First-principles data

| Compound | System | Method | Result |
|---|---|---|---|
| reaction Zn(iPr-amd)(C2H5)* → Zn(iPr-amd)* + C2H5* on Cu(111) | iPr-amd: N,N'-diisopropylacetamidinate | RPBE//rev-vdW-DF2 | TS energy vs. gas-phase reactant 1.44 eV |
| H loss from Ru(C6H6)(chd)* to give Ru(cyclo[CCHCHCHCHCH])(chd)*, with H left adsorbed, on Ru(10-15) already covered by 5.9 adsorbed CO per nm² | 1.69 nm² cell, chd: 1,3-cyclohexadiene | RPBE//rev-vdW-DF2 | E_TS(covered) − E_TS(clean), both relative to the gas phase 1.25 eV |